Simulation summary

Ag2BeSiSe4 [No. 82], substitutional lithium impurity at the beryllium site, in the growth that favours it most by r2SCAN with HSE06 band edges -> defect formation energy E^f for a mid-gap Fermi level -0.13 eV
monoclinic Ga2O3, oxygen-site vacancy by HSE06 (remark: shallow levels aren't counted) -> most positive stable net charge 2 e, min. stable charge state 0 e
MoTe2O7 [No. 14], (010) facet, top layer O, then O, Te, O and MoO, from the bulk band edges by HSE06 -> conduction band minimum below the vacuum level 4.5 eV
orthorhombic Ba2SiO4 [Pnma], As on Si's site, in the growth that favours it most by r2SCAN with HSE06 band edges -> E_f(q = +1, EF = E_VBM) -3.03 eV, E_f(q = 0, EF = E_VBM) 1.40 eV, E_f(q = -1, EF = E_VBM) 5.13 eV, E_f(q = -2, EF = E_VBM) 10.87 eV, E_f(q = -3, EF = E_VBM) 15.93 eV
ordered CdSe0.5S0.5 [No. 115], substitutional nitrogen impurity at the sulfur site, in the growth that favours it most by r2SCAN+rVV10 with HSE06 band edges -> defect formation energy E^f for a mid-gap Fermi level 3.00 eV
La3Ta2N5Se2 [No. 139], (103) facet, top layer a half layer of La, then Se by r²SCAN -> surface energy σ 1.3 J/m2
ordered Cd0.25Zn0.75Se [No. 38], substitutional indium impurity at the cadmium site, in the growth that favours it most by r2SCAN+rVV10 with HSE06 band edges -> E_f(q = +1, EF = E_VBM) -1.23 eV, E_f(q = 0, EF = E_VBM) 0.78 eV, E_f(q = -1, EF = E_VBM) 3.56 eV
CaCrO3 [No. 62], (010) facet, top layer CaO, then O, from the bulk band edges by HSE06 -> conduction band minimum below the vacuum level 2.5 eV
NdNi2Sn2 [No. 129], (001) facet, top layer Nd, then Sn and, on the other side, top layer Ni, then 2 Sn by r²SCAN -> surface energy γ̄ (mean of top and bottom surfaces) 1.29 J/m2, mean direction-averaged surface stress (tensile positive) -0.2 N/m
ZrSiO4 [I41/amd], F on O's site next to interstitial H by HSE06 (remark: the host may rearrange around F_O(-1)) -> E_bind ((F_O–H_i)^{2-} formed from F_O^{-} + H_i^{-}, isolated defects minus complex) -0.07 eV
Zn2PN3 [No. 36], neutral phosphorus-site vacancy, P-rich by r²SCAN -> E_form 7.7 eV
MgZn2N2 [No. 164], magnesium-site vacancy, in equilibrium with the phases into which the crystal would decompose by r2SCAN with HSE06 band edges (remark: further charges may be stable) -> E_f(q = +2, EF = E_VBM) 2.43 eV, E_f(q = 0, EF = E_VBM) 2.37 eV, E_f(q = -1, EF = E_VBM) 2.39 eV, E_f(q = -2, EF = E_VBM) 2.44 eV
AgHg2GaS4 [No. 121], substitutional magnesium impurity at the gallium site, in the growth that favours it most by r2SCAN with HSE06 band edges -> E_f(q = +1, EF = E_VBM) 1.05 eV, E_f(q = 0, EF = E_VBM) 1.06 eV, E_f(q = -1, EF = E_VBM) 1.27 eV
Sc2Te3 [Immm], (011) surface, ending in Te over Sc, Te and Sc by r2SCAN+rVV10 -> isotropic part of the surface stress tensor (positive for tension) 0.3 N/m
Al3TiN4 [No. 221], dilute limit of Cr doping by r²SCAN (remark: it replaces Al; with a chemical potential of -2.23 eV for the replaced atom) -> impurity solution energy relative to its pure element -1.77 eV
zinc-blende GaSb [F-43m], Si on Sb's site by HSE06 (remark: shallow levels aren't counted) -> lowest-energy charge state throughout the bandgap -1 e
orthorhombic CaTa2O6, (201) facet, top layer 2 O, then 2 O and Ca, from the bulk band edges by r²SCAN -> VBM depth below vacuum 6.8 eV
Y0.667Sc5.333WO12 [No. 148], random-alloy phase by HSE06 -> theoretical energy band gap 4.7 eV
SrCa3Hf4O12 [Pm], Nb on Hf's site, site 2c at 0.49 0.25 0.96 by r2SCAN with HSE06 band edges (remark: further charges may be stable) -> acceptor level (-/0) above Ev 4.91 eV, acceptor level (-/0) below Ec 1.16 eV, double acceptor level (2-/-) above Ev 5.52 eV, double acceptor level (2-/-) below Ec 0.55 eV
Ti0.25Fe0.75B [No. 62], random-alloy phase by r²SCAN -> average magnitude of the local Fe spin moment (atomic spheres) 2.12 Bohr magnetons
Zr6PdBi2 [No. 189], (10-10) facet, top layer Zr, then Bi by r²SCAN -> vacuum work function 3.9 eV
SrMg [No. 221], (100) facet, top layer Sr, then Mg by r²SCAN -> vacuum work function 2.7 eV
Ti6Pb2O [P-3m1], (0001) surface, ending in half a plane of O over Pb by r²SCAN -> isotropic part of the surface stress tensor (positive for tension) 1.0 N/m
AgAuTeSe3 [No. 11], silver-site vacancy, in the growth that favours it most by r2SCAN+rVV10 with HSE06 band edges -> defect formation energy E^f for a mid-gap Fermi level 0.57 eV
Mg2SnS4 [No. 62], substitutional lithium impurity at the magnesium site, site 4c at 0.23 0.25 0.5 by HSE06 -> transition level (-/+) above Ev 0.87 eV, transition level (-/+) below Ec 2.37 eV
SrBi2Nb2O9 [Cmc21], Bi on Sr's site, in the growth that favours it most by r2SCAN with HSE06 band edges (remark: further charges may be stable) -> defect formation energy E^f for a mid-gap Fermi level -1.00 eV
AcBi3S6 [No. 11], substitutional lead impurity at the bismuth site, site 2e at 0.06 0.25 0.16, in the growth that favours it most by r2SCAN+rVV10 with HSE06 band edges -> defect formation energy E^f for a mid-gap Fermi level 0.31 eV
VRuAs [No. 216], substitutional carbon impurity at the arsenic site by r2SCAN with HSE06 band edges (remark: further charges may be stable) -> ZPL (e⁻ capture at q = 0) 0.75 eV, Franck–Condon relaxation energy on electron trapping by the 0 charge state 0.32 eV, average phonon energy for electron capture in charge state 0 23 meV, lower bound on the Huang–Rhys factor S for electron capture in charge state 0 14.3, classical barrier for nonradiative electron capture in the 0 charge state 0.14 eV, peak photon energy emitted if electron capture by the 0 charge state is radiative 0.43 eV
Na2Te2O5 [No. 15], substitutional praseodymium impurity at the sodium site, site 8f at 0.17 0.01 0.71 by r2SCAN with HSE06 band edges (remark: further charges may be stable; 4f levels left out) -> transition level (0/2+) above Ev 2.56 eV, transition level (0/2+) below Ec 1.53 eV
Mg2HfO4 [No. 12], substitutional niobium impurity at the hafnium site by r2SCAN with HSE06 band edges -> number of unpaired electrons per defect of charge +1 0.00, number of unpaired electrons per defect of charge 0 1, number of unpaired electrons per defect of charge -1 2
Zn2GaPN4 [No. 82], gallium-site vacancy, in equilibrium with the phases into which the crystal would decompose by r2SCAN with HSE06 band edges -> E_f(q = +3, EF = E_VBM) 4.82 eV, E_f(q = +2, EF = E_VBM) 5.81 eV, E_f(q = 0, EF = E_VBM) 6.66 eV, E_f(q = -1, EF = E_VBM) 8.16 eV, E_f(q = -2, EF = E_VBM) 10.03 eV, E_f(q = -3, EF = E_VBM) 12.28 eV
La12YSn3 [P4/mmm], (001) surface, ending in 2 La over LaSn, 2 La and LaSn by r²SCAN -> vacuum work function 3.3 eV